According to HSE06 ΔSCF on r2SCAN geometries, Si on As's site next to Sn on Ga's site in zinc-blende GaAs (space group F-43m) (charge 0, atom: Sn with 1 Si at 2.53 Å and 3 As at 2.61 Å, part of the defect) (remark: such values missed their lab check, which had only other elements; one k-point can split like atoms by about 0.3 eV) has a Sn 3d core-level shift with respect to Sn_Ga in the +1 charge state of -0.58 eV.